formula & symmetry & case & theory & remark & result \\
\hline
nickel disilicide & Fm-3m & H in an interstitial position (H_i), another low site, H next to 1 Ni, 1.57 Å from the nearest ideal Ni site & r2SCAN+rVV10 on rescaled r2SCAN geometries & not checked against measurements & relative energy (above r2SCAN's most stable site, which has H next to 8 Si and 6 Ni; without zero-point energy) 0.24 eV \\
gas-phase dissociative ionization e⁻ + VH(NHMe)3 → V(NHMe)3⁺ + H + 2 e⁻ & - & - & B2GP-PLYP-D3(BJ)//ωB97X-D3(BJ) & not checked against measurements & thermochemical threshold energy at 0 K 8.44 eV \\
aluminum nitride & - & C–Mg defect pair (C_N–Mg_Al), charge 0, spin 1, about Cs symmetry, nucleus: Al with 3 N at 1.86 to 1.90 Å and 1 C at 1.95 Å, 1.95 Å from the atom with the most spin & DD-PBE0 on HSE06 geometries & the ground state is unsure; the isotropic part lacks core polarization & isotropic ²⁷Al hyperfine coupling a -23.8 MHz; axial ²⁷Al hyperfine coupling b (A∥ = a + 2b) 0.91 MHz \\
intermediate of the gas-phase ligand exchange Pt(acac)2 + SiH(CH3)3 → PtH(acac) + Si(CH3)3(OC(CH3)(CHC(CH3)(O))) & - & singlet, whose only reacting bonds are the old Pt-O and the new Pt-H; acac: acetylacetonate & ωB97X-D3(BJ) & - & Si-O distance (bond that the reaction forms) 2.97 Å; Si-O Mayer bond order (bond that the reaction forms) 0.05 \\
sapphire (aluminum oxide) & - & Ca–N defect pair (Ca_Al–N_O), charge +1, spin 1/2, about C1 symmetry, nucleus: O with 3 Al at 1.85 to 2.13 Å, 2.18 Å from the atom with the most spin & r2SCAN on HSE06 geometries & this charge is never the stable one; in a test radical the isotropic part was over 25% off the all-electron value & isotropic ¹⁷O hyperfine coupling a -104 MHz; axial ¹⁷O hyperfine coupling b (A∥ = a + 2b) -42.6 MHz \\
CuAu-type InGaAs2 & - & H–H defect pair (H_i–H_i), In and Ga in alternate (001) planes (the real alloy is mostly random), charge 0, Cs symmetry, local vibrational mode: the 4th highest of 4, mainly a rattling of the whole H2 molecule & r2SCAN & - & share of the mode's kinetic energy (on the other of the defect's two H) 0.49; share of the mode's kinetic energy (on one of the defect's two H) 0.49; angle of the motion from the c axis (for the other of the defect's two H) 20 degrees \\
Q³ α-cristobalite SiO2(101) surface (4.9 SiOH nm⁻²) & - & band of the umbrella of CH3 bonded to Si (3 modes per cell) at the reacting site before the step O-SiMe3* + HfCl4 → O-HfCl3* + SiMe3Cl (earlier: SiMe3(NMe2) binds at O-H and loses NMe2 as HNMe2), 1.6 nm² cell & rev-vdW-DF2 & such values missed their lab check in r2SCAN+rVV10 & harmonic wavenumber (intensity-weighted mean) 1243 cm-1 \\
excess Ta atom in non-crystalline Ir45Ta55 & - & relaxed from the largest voids, mean over sites & PBEsol on r2SCAN geometries & the same calculation in r2SCAN missed its lab check; a learned potential made the glass; other atoms move most in some hops; single hops understate the barrier to diffusion & barrier of the easiest single hop 1.55 eV \\
clean InSb(110) & - & reaction PH3(g) → PH2* + H* (dissociative adsorption; PH2 goes to the In atom and H to the Sb atom) at two bonded surface atoms (bare In and bare Sb), 1.80 nm² cell & HSE06-D3(BJ)//r2SCAN+rVV10 & r2SCAN+rVV10 missed its lab check on barriers & activation barrier (from the adsorbed state) 1.55 eV; transition-state energy (relative to the separated reactants) 0.75 eV; reverse barrier 1.13 eV \\
rhombohedral (R3m) InGaZnO4 in which 4% of the In is replaced by Sb ([Sb] = 4.9×10²⁰ cm⁻³) & - & crystal with Ga and Zn in separate layers, periodic array of neutral dopants, at the undoped r2SCAN lattice, no spin-orbit coupling & r2SCAN & not checked against measurements & shift of the valence band edge on doping (aligned at the host's cores) -0.004 eV; spectral weight kept by the valence band edge 100 %; share of the valence band edge on Sb 0.0 % \\
In-Ga-O in the amorphous phase (In:Ga at. ratio 1:1) & - & O atom (bonded to 3 In and 1 Ga; 3.22 Å from the defect) at an O vacancy (charge +2; the missing O was bonded to 3 In and 1 Ga; nearest metals In at 2.1 Å, Ga at 2.2 Å, In at 2.3 Å, In at 2.6 Å and Ga at 3.4 Å) & HSE06 on r2SCAN geometries & such values missed their lab check; a learned potential made the glass & quadrupole coupling C_Q of ¹⁷O 4.23 MHz \\
N_Si associated with H near the interface between SiO2 and Si(001), model 3 & - & 0.8 Å into the amorphous SiO2 from interface 1 & r2SCAN & one site in one model; one charge is only metastable; the same calculation in HSE06 missed its lab check & transition level above valence band of Si (0/-1) 0.99 eV \\
titanium monosilicide & Pnma & Sc atom occupying a Ti lattice site (Sc_Ti) & optB86b-vdW on r2SCAN geometries & not checked against measurements & solution energy (against bulk Sc and bulk Ti) 0.13 eV \\
gaseous ZnMe2(OMe2) & - & name: (dimethyl ether)dimethylzinc & G0W0@ωB97X-D3(BJ)//ωB97X-D3(BJ) & not checked against measurements & binding energy of occupied level 8 (counted from the highest, with levels of like energy grouped) 14.7 eV; binding energy of occupied level 9 (counted from the highest, with levels of like energy grouped) 15.7 eV; binding energy of occupied level 10 (counted from the highest, with levels of like energy grouped) 16.9 eV; binding energy of occupied level 11 (counted from the highest, with levels of like energy grouped) 16.9 eV; binding energy of occupied level 12 (counted from the highest, with levels of like energy grouped) 17.1 eV; binding energy of occupied level 13 (counted from the highest, with levels of like energy grouped) 21.0 eV \\
one sulfur atom introduced into the amorphous Ta4N5 structure & - & in one cell, at the highest saddle of the easiest endless path, with nearby atoms N 1.96, Ta 2.40, Ta 2.46, Ta 2.47, Ta 2.76 Å away, without zero-point energy & r2SCAN & not checked against measurements; for H in metallic glasses such barriers are mostly above the measured ones; a learned potential made the glass & activation energy of permeation (per atom, from triplet S2 gas) 2.49 eV \\
zircon (ZrSiO4) & - & F–N defect pair (F_O–N_O), charge +1, spin 1/2, about Cs symmetry, nucleus: F with 1 Si at 1.66 Å and 2 Zr at 2.34 to 2.61 Å, part of the defect, 2.61 Å from the atom with the most spin & HSE06 & in a test radical the isotropic part was over 25% off the all-electron value & isotropic ¹⁹F hyperfine coupling a -12.1 MHz; axial ¹⁹F hyperfine coupling b (A∥ = a + 2b) 2.29 MHz \\
zirconium diboride & P6/mmm & O in an interstitial position (O_i), most stable site, O next to 2 B & r2SCAN & - & Bader charge of O -1.74 e; Bader volume of O 8.7 Å³ \\
hydroxylated (0001) slab of wurtzite ZnO (bridging OH: 5.6 nm⁻²) & - & Ti atom (in C9H21O3Ti; bonded to 3 O, and to 2 O of the surface) of the adsorbed product of the step O-H* + Ti(OiPr)4 → O-Ti(OiPr)3* + iPrOH, coverage 0.92 per nm² & HSE06 ΔSCF on r2SCAN+rVV10 geometries & its lab check passed, but had no case like this; the slab has an unscreened polarization field; the slab's own field lowers the top's lines by roughly 0.2 eV against the substrate's; its calibration, in a metal, may not carry over; the product may have lower forms; less sure for a transition metal in a compound & core-level Ti 2p3/2 binding energy (from the vacuum level of the adsorbate-free surface, calibrated to one measured line) 459.70 eV \\
cubic Y2O3 & Ia-3 & vacancy of Y, on the Y site with 6 O neighbours at a mean 2.28 Å, net spin 1 μB at charge 0 and 0 μB at charge -1 & DD-r2SCAN & one charge is never the lowest (negative U); such values missed their lab check & emission width at 0 K (electron capture at charge 0) 0.63 eV \\
alpha-quartz germania & P3121 & Al–N defect pair (Al_Ge–N_O), charge 0, spin 1, about C1 symmetry, nucleus: O with 1 Al at 1.71 Å and 1 Ge at 1.71 Å, 2.82 Å from the atom with the most spin & r2SCAN on HSE06 geometries & - & quadrupole coupling eQVzz/h of ¹⁷O -5.67 MHz; net spin on the atom (in its Voronoi cell) 0.032 electrons \\
the aqueous cleavage of the In-As bond of In(OH)2(H2O)-AsH2 (a cluster model of InAs) by acetic acid & - & 3 further explicit waters, etchant at 1 mol/L, a path on which the metal first binds the new group & r2SCAN-D4/SMD//B3LYP-D4 & this method missed its lab check; the metal has fewer neighbors than in many solids, so may react far more easily than its film; the metal may hold too few waters; ωB97M-V's barriers on metals are below measured ones & log10 of the Eyring rate per bond in s⁻¹ (25 °C, 1 mol/L of etchant) -3.5 \\
CH3C(O)CC(CH3)O(ads) on O-precovered Mo(110) with an O areal density of 11.4 × 10^14 cm⁻² & - & 1.75 nm² cell & optB88-vdW//rev-vdW-DF2 & the same calculation in rev-vdW-DF2 missed its lab check on clean surfaces; the layer has a lower arrangement that the search missed; the clean surface's cell may differ in width & change in adsorption energy from the clean surface (positive if weaker) 1.30 eV \\
gallium(III) nitride & - & Li–Sc defect pair (Li_Ga–Sc_Ga), charge -1, spin 1/2, about C1 symmetry, nucleus: Ga with 4 N at 1.93 to 1.95 Å, 1.94 Å from the atom with the most spin, the lower in isotropic coupling's size of 2 such & PBEsol on HSE06 geometries & - & quadrupole coupling eQVzz/h of ⁶⁹Ga 11.6 MHz; net spin on the atom (in its Voronoi cell) -0.002 electrons \\
bare Co(0001) substrate & - & ordered monolayer of the carboxylic acid C12H24O3 (R-COOH → RCOO* + ½ H2, R = 11-hydroxyundecyl), 3.81 molecules per nm², 1 per cell & BEEF-vdW on rev-vdW-DF2 geometries & not checked against measurements & reaction energy per molecule (from the uncoated surface and the gas, negative if favourable) -1.50 eV; work function of the uncoated surface 5.14 eV \\
VSi2 & P6222 & S trapped at a vacancy of Si, S next to 5 V and 7 Si & r2SCAN & - & Bader charge of S -1.12 e; Bader volume of S 15.5 Å³ \\
activated complex for nitrogen diffusion into the silicon-terminated (011) face of PtSi & - & axes b < a < c, 1.3 N atoms/nm², between its most stable site up to 2.37 Å deep and that 2.37 to 4.73 Å deep & rev-vdW-DF2 & - & vibrational frequency of N in the fixed host (lower of two modes across the path) 415 cm⁻¹; vibrational frequency of N in the fixed host (higher of two modes across the path) 896 cm⁻¹ \\
Ga-Zn-O in the amorphous phase (Ga:Zn at. ratio 1:2) & - & O atom (neighbours Zn at 1.95 Å (which has 4 O), Zn at 1.98 Å (3 O), Ga at 2.00 Å (4 O), Zn at 2.10 Å (4 O); 2.28 Å from the defect) at an O vacancy (charge 0; the missing O was bonded to 2 Ga and 2 Zn; nearest metals Ga at 1.5 Å, Zn at 1.5 Å, Ga at 1.9 Å, Zn at 2.9 Å and Ga at 3.5 Å) & r2SCAN ΔSCF & not checked against measurements; a learned potential made the glass & core-level O 1s binding-energy shift (relative to its element's mean in the defect-free film) -0.49 eV \\
gaseous NiOF & - & name: fluorooxonickel & binary-encounter-Bethe (BEB) theory on G0W0 levels//ωB97X-D3(BJ) & not checked against measurements & peak total electron-impact ionization cross section 6.14 Å²; electron energy at the peak of the ionization cross section 122 eV \\
4H-silicon carbide & - & Be–F defect pair (Be_Si–F_i), 4H polytype, charge 0, spin 1/2, on the hexagonal site of Si, about Cs symmetry, nucleus: F with 1 C at 1.48 Å and 1 Be at 1.52 Å, part of the defect, 2.29 Å from the atom with the most spin & HSE06 & in a test radical the isotropic part was over 25% off the all-electron value & principal ¹⁹F hyperfine value (smallest in size) 427 MHz; principal ¹⁹F hyperfine value (middle in size) 427 MHz; principal ¹⁹F hyperfine value (largest in size) 538 MHz; core-polarization part of the isotropic ¹⁹F hyperfine coupling -14.5 MHz \\
Rh(Me-amd)(CO)2 adsorbed on Rh(111) precovered with 11.4 Al per nm² & - & 1.57 nm² cell, Me-amd: N,N'-dimethylacetamidinate & r2SCAN+rVV10//rev-vdW-DF2 & the same calculation in rev-vdW-DF2 missed its lab check on clean surfaces; the surface itself rearranges; the layer rearranges into a higher form than its reference, and a lower one may exist; an adsorbed state may be short-lived; it may split as it lands; the layer has a lower arrangement that the search missed; the search may have missed a lower arrangement of the layer; the slab's lower magnetic state isn't used & adsorption energy (negative if bound) -4.30 eV \\
rutile-type SnO2(110) with an adsorbed coverage of 14.0 H per nm² on the initially bare surface & - & 1.29 nm² cell & r2SCAN+rVV10 & a rebuilt layer, which a real surface needn't reach; electrons probably enter the slab's conduction band, so it's sensitive to the cell and method; from a provisional projection; sensitive to the slab's thickness & mean ICOHP of the intact back bonds to Sn before the modification (surface O bonded to 1 H of the added atoms) -5.48 eV; mean ICOHP of the intact back bonds to Sn after the modification (surface O bonded to 1 H of the added atoms) -3.58 eV \\
wurtzite Al0.86B0.14N(0001) film sandwiched between N-terminated NbN(111) electrodes under short-circuit conditions & - & 8 cation planes thick, ordered alloy with zigzag chains of the rarer cation, rock-salt NbN strained to fit the film, single domain & PBEsol with a finer k-mesh on r2SCAN+rVV10 geometries & the same calculation in HSE06 missed its lab check; an electrode reconstructed; an interface reacted & electron barrier (interface that the polarization points away from) 3.03 eV; electron barrier (interface that the polarization points toward) 2.10 eV; hole barrier (interface that the polarization points away from) 0.95 eV; hole barrier (interface that the polarization points toward) 1.89 eV \\